the aqueous cleavage of the Si-O bond of Si(OSiH3)3-OSiH3 (a cluster model of SiO2) by OH⁻ with N(CH3)4⁺ (3 further explicit waters, etchant at 1 mol/L, its parts already together, associative path) was studied in ωB97M-V/SMD//B3LYP-D4 (remark: this method missed its lab check), where its Δ‡G at 25 °C (greatest increase from the reactants or any preceding local minimum) equals 49.3 kJ/mol and its log10 of the Eyring rate constant per bond (s⁻¹) at 25 °C and 1 M preassociated etchant equals 4.2.
Within PBE0-D3(BJ)/SMD//B3LYP-D4, H3O⁺-assisted hydrolysis of In(OH)F(H2O)–OIn(OH)2(H2O) (a cluster mimicking In2O3) at the In–O bond in water (3 further explicit waters, etchant at 1 mol/L, hydrolysis) (remark: this method missed its lab check; the metal has fewer neighbors than in many solids, so may react far more easily than its film; the metal may hold too few waters; ωB97M-V's barriers on metals are below measured ones; forms with a further bridge, which can be much lower, were left out) is found to have a Δ‡G at 25 °C (greatest increase from the reactants or any preceding local minimum) of 34.7 kJ/mol and a log10 of the per-bond transition state theory rate in s⁻¹ at 25 °C in 1 M etchant of 6.7.
Within PBE0-D3(BJ)/SMD//B3LYP-D4, the aqueous cleavage of the Si-H bond in SiH2(NH2)-H (cluster model of H-rich nitride or polysilazane) by HF2⁻ (3 further explicit waters, etchant at 1 mol/L, associative path) (remark: this method missed its lab check; probably overstates the barrier, as another protonated group would leave first) is found to have a Δ‡G at 25 °C (greatest increase from the reactants or any preceding local minimum) of 63.9 kJ/mol and a log10 of the per-bond transition state theory rate in s⁻¹ at 25 °C in 1 M etchant of 1.6.
the aqueous cleavage of the Si-Sb bond of SiH2(OH)-SbH2 (a cluster model of antimony-doped silicon) by NH2O⁻ (3 further explicit waters, etchant at 1 mol/L, associative path) was studied in PBE0-D3(BJ)/SMD//B3LYP-D4 (remark: this method missed its lab check), where its Δ‡G at 25 °C (greatest increase from the reactants or any preceding local minimum) equals 37.2 kJ/mol and its log10 of the per-bond transition state theory rate in s⁻¹ at 25 °C in 1 M etchant equals 6.3.
the aqueous cleavage of the Si-Si bond of SiHF2-SiH3 (a cluster model of silicon) by acid hydrolysis with H3O⁺ (3 further explicit waters, etchant at 1 mol/L, associative path) was studied in ωB97M-V/SMD//B3LYP-D4 (remark: this method missed its lab check; probably too high, as the hydronium must stay beside the bond), where its Δ‡G at 25 °C (greatest increase from the reactants or any preceding local minimum) equals 150.7 kJ/mol, its log10 of the per-bond transition state theory rate in s⁻¹ at 25 °C in 1 M etchant equals -13.6 and its log10 of the dilute-limit bimolecular TST rate constant per bond in M⁻¹ s⁻¹ at 25 °C equals -13.6.
the aqueous cleavage of the Si-O bond of Si(OH)3-OH by water (helped by acetic acid) (3 further explicit waters, etchant at 1 mol/L, associative path) was studied in ωB97M-V/C-PCM//B3LYP-D4 (remark: this method missed its lab check), where its Δ‡G at 25 °C (greatest increase from the reactants or any preceding local minimum) equals 75.0 kJ/mol and its log10 of the per-bond transition state theory rate in s⁻¹ at 25 °C in 1 M etchant equals -0.3.
Within r2SCAN-D4/SMD//B3LYP-D4, Si–Si hydrolysis of SiH2F-SiH3 (silicon cluster model, aqueous, NH3-assisted) (3 further explicit waters, etchant at 1 mol/L, associative path) (remark: this method missed its lab check) is found to have a Δ‡G at 25 °C (greatest increase from the reactants or any preceding local minimum) of 36.7 kJ/mol and a log10 of the per-bond transition state theory rate in s⁻¹ at 25 °C in 1 M etchant of 6.4.
Within ωB97M-V/C-PCM//B3LYP-D4, the HF-containing peracetic acid (aq) oxidation of the Si-Ge bond of SiH(GeH3)(OH)-GeH3 (SiGe cluster model) (3 further explicit waters, etchant at 1 mol/L, its parts already together, multistep oxidation) (remark: this method missed its lab check; ωB97M-V's barriers for Ge and SiGe are far above those from measured etch rates) is found to have a Δ‡G at 25 °C (greatest increase from the reactants or any preceding local minimum) of 82.4 kJ/mol and a log10 of the Eyring rate constant per bond (s⁻¹) at 25 °C and 1 M preassociated etchant of -1.6.
the Si-N cleavage reaction in silicon nitride wet etching by aqueous H2PO4⁻ (model cluster Si(OH)F2-NHSiH3) (3 further explicit waters, etchant at 1 mol/L, associative path) was studied in r2SCAN-D4/SMD//B3LYP-D4 (remark: this method missed its lab check; ωB97M-V's Si-N barriers are far below those from measured etch rates), where its Δ‡G at 25 °C (greatest increase from the reactants or any preceding local minimum) equals 13.0 kJ/mol and its log10 of the per-bond transition state theory rate in s⁻¹ at 25 °C in 1 M etchant equals 10.5.
Within r2SCAN-D4/SMD//B3LYP-D4, the aqueous cleavage of the Si-N bond of Si(NHSiH3)(OH)2-NHSiH3 (a cluster model of silicon nitride) by two HF (3 further explicit waters, etchant at 1 mol/L, its parts already together, associative path) (remark: this method missed its lab check; ωB97M-V's Si-N barriers are far below those from measured etch rates) is found to have a Δ‡G at 25 °C (greatest increase from the reactants or any preceding local minimum) of 46.2 kJ/mol and a log10 of the Eyring rate constant per bond (s⁻¹) at 25 °C and 1 M preassociated etchant of 4.7.
the Si–Si oxidation reaction between the HO2⁻ anion and the SiH2(OH)–SiF3 molecular cluster model of silicon in water (3 further explicit waters, etchant at 1 mol/L, an alternative to the lowest path found, multistep oxidation) was studied in DLPNO-CCSD(T)/CBS//B3LYP-D4 plus ωB97M-V/SMD solvation (remark: this method missed its lab check), where its Δ‡G at 25 °C (greatest increase from the reactants or any preceding local minimum) equals 72.0 kJ/mol.
HF2⁻ attack on a Ge(SiH3)(OH)2-SiH3 cluster representing SiGe with Ge–Si bond rupture in aqueous medium (6 further explicit waters, etchant at 1 mol/L, associative path) was studied in ωB97M-V/SMD//B3LYP-D4 (remark: this method missed its lab check; ωB97M-V's barriers for Ge and SiGe are far above those from measured etch rates), where its Δ‡G at 25 °C (greatest increase from the reactants or any preceding local minimum) equals 140.1 kJ/mol, its log10 of the per-bond transition state theory rate in s⁻¹ at 25 °C in 1 M etchant equals -11.8 and its log10 of the dilute-limit bimolecular TST rate constant per bond in M⁻¹ s⁻¹ at 25 °C equals -11.8.
the aqueous cleavage of the Si-Ge bond of Si(GeH3)(OH)2-GeH3 (a cluster model of SiGe) by F⁻ (2 further explicit waters, etchant at 1 mol/L, associative path) was studied in PBE0-D3(BJ)/SMD//B3LYP-D4 (remark: this method missed its lab check; ωB97M-V's barriers for Ge and SiGe are far above those from measured etch rates), where its Δ‡G at 25 °C (greatest increase from the reactants or any preceding local minimum) equals 29.8 kJ/mol and its log10 of the per-bond transition state theory rate in s⁻¹ at 25 °C in 1 M etchant equals 7.6.
Within ωB97M-V/SMD//B3LYP-D4, the Ti-O bond-breaking step in wet etching of TiO2 (modeled by the Ti(OH)3-OTi(OH)3 cluster) by liquid water (4 further explicit waters, in pure water, hydrolysis) (remark: this method missed its lab check; the metal has fewer neighbors than in many solids, so may react far more easily than its film; the metal may hold too few waters; ωB97M-V's barriers on metals are below measured ones; forms with a further bridge, which can be much lower, were left out) is found to have a Δ‡G at 25 °C (greatest increase from the reactants or any preceding local minimum) of 40.6 kJ/mol and a log₁₀(k_TST/s⁻¹) per bond (pure H₂O, 25 °C) of 5.7.
the reaction SiF3-SiH3 + NH2O⁻ (Si-Si cleavage, aqueous, Si cluster model) (3 further explicit waters, etchant at 1 mol/L, associative path) was studied in LC-ωPBE-D3(BJ)/SMD//B3LYP-D4 (remark: this method missed its lab check), where its Δ‡G at 25 °C (greatest increase from the reactants or any preceding local minimum) equals 57.0 kJ/mol and its log10 of the per-bond transition state theory rate in s⁻¹ at 25 °C in 1 M etchant equals 2.8.
Within r2SCAN-D4/SMD//B3LYP-D4, H3O⁺-assisted hydrolysis of GeH3–SiH3 (a cluster mimicking SiGe) at the Ge–Si bond in water (3 further explicit waters, etchant at 1 mol/L, an alternative to the lowest path found, dissociative path) (remark: this method missed its lab check; rough, as a constrained structure stands in for a saddle; ωB97M-V's barriers for Ge and SiGe are far above those from measured etch rates) is found to have a Δ‡G at 25 °C (greatest increase from the reactants or any preceding local minimum) of 195.9 kJ/mol.